First-principles data

NMe3 adsorbed on amorphous SiO2 with 2.1 OSiMe3 and 2.1 OH per nm², intact molecule, surface coverage 0.69 nm^-2
functional: RPBE-D3//r2SCAN+rVV10
remark: not checked against measurements; one small patch, and a learned potential made the glass; the surface is metastable, as it has a lower form
adsorption energy E<sub>ads</sub> (negative = exothermic): -0.39 eV